Hf3Se4Te2 [P3m1, #156]
functional: rVV10
DOS within ~0.4 eV of EF: 0.201 states/eV per atom

Pb4CdS5 [I4/m]
functional: PET-OMat-S (machine-learned potential)
Voigt–Reuss–Hill shear modulus: 23.17 GPa
polycrystalline Young's modulus (Hill): 60.76 GPa
c11: 96.44 GPa
c12: 45.19 GPa
c13: 20.46 GPa
c33: 117.1 GPa

NiV2F12 [P-1, #2]
functional: r2SCAN+rVV10
calculated band gap: 1.44 eV

Lu4Ru7Ge6 [Im-3m, #229], neutral ruthenium on the lutetium site (Ru(Lu)), 34-atom cell, from the pure elements
functional: PBEsol
E_f: 2.89 eV

SnGe [P-6m2, #187], neutral tin on the germanium site (Sn(Ge)) (site 1 of 3), 36-atom cell
functional: r2SCAN
mean outward relaxation of the nearest neighbours around the defect: 0.138 Å
maximum change in position of a host atom: 0.158 Å

Mg2Ir5B2Ge [P4/mbm, #127]
functional: r2SCAN
a-axis lattice constant: 9.404 Å
cell parameter along the c axis: 2.922 Å

MgTiAu4 [Cmmm, #65], (010) surface plane, 17.2 Å film
functional: MS-PBEl
work function: 4.86 eV

TiTaCN [R3m, #160], neutral boron in an interstitial position (B(i)), 28-atom cell
functional: rSCAN
DOS within ~0.4 eV of EF: 0.317 states/eV per atom

RbK2P [Fm-3m, #225], (110) surface plane, 16.8 Å film
functional: PBEsol
surface energy: 0.28 J/m²

thortveitite-type scandium disilicate, lead dopant on a scandium site (Pb(Sc)), 16.7% Pb
functional: DD-RSH-CAM
calculated maximum bandgap in the neighbourhood of the Fermi energy: 4.159 eV
calculated occupied-unoccupied gap: 2.601 eV
total magnetic moment per cell: 1 Bohr magnetons
maximum local spin moment: 0.347 Bohr magnetons

Ti2Ru3Ga [P-3m1, #164], neutral titanium on the gallium site (Ti(Ga)), 36-atom cell
functional: r2SCAN+SOC
DOS within ~0.4 eV of EF: 0.475 states/eV per atom

MgCd2Hg2S5 [Imm2, #44]
functional: r2SCAN+D3(BJ)-ATM+SOC
calculated minimum direct band gap: 0.939 eV

α-vanadium pentoxide [Pmmn, #59], phosphorus dopant on an oxygen site (P(O)) (2-fold site), 10% P
functional: r2SCAN
remark: doubtful: two programs disagree under PBEsol
cell parameter along the c axis: 4.099 Å

Ba3Au2In7 [R-3m, #166], gallium dopant on a gold site (Ga(Au)), 16.7% Ga
functional: r2SCAN+D3(BJ)-ATM+SOC
DOS within ~0.4 eV of EF: 0.433 states/eV per atom

SnGe7C2 [I-4m2, #119]
functional: GFN1-xTB (tight binding)
DOS within ~0.4 eV of EF: 0.237 states/eV per atom

Ca2Zn4AlGe3 [P-4m2, #115], neutral germanium vacancy (V(Ge)) (4-fold site), 40-atom cell, from the pure elements
functional: PET-MAD-S 1.6 (machine-learned potential)
E_f: 1.15 eV

MgTiN2 [R-3m, #166], (11-20) surface plane, 4.5 Å film
functional: PBEsol
ionization potential: 3.94 eV

MgZn3O4 [Cmmm, #65]
functional: r2SCAN
a-axis lattice constant: 6.018 Å
lattice constant b: 8.513 Å
cell parameter along the c axis: 3.015 Å

Pd3Te2 [Cmcm], (110) surface, 14.8 Å film
functional: r2SCAN+SOC
remark: doubtful: it includes the strain energy of another functional's geometry
surface energy: 0.70 J/m²

Pd5Au2Cu [Pbam, #55], neutral palladium on the copper site (Pd(Cu)), 32-atom cell
functional: SCAN+rVV10
DOS within ~0.4 eV of EF: 1.103 states/eV per atom

In4P2AsSb [Cm, #8], sulfur dopant on an arsenic site (S(As)) (site 2 of 2), 1 in 4
functional: LDA
remark: doubtful: it includes the strain energy of another functional's geometry
substitution energy E_sub: -0.29 eV

AgNiTe2 [R-3m, #166]
functional: r2SCAN+rVV10
DOS within ~0.4 eV of EF: 0.527 states/eV per atom

Mg2CdY3Cu3 [Amm2, #38]
functional: LDA
atomic volume: 19.7 Å3/atom

Na2LaSbTe4 [P2/m, #10]
functional: HSE06
calculated maximum bandgap in the neighbourhood of the Fermi energy: 1.343 eV
calculated occupied-unoccupied gap: 1.343 eV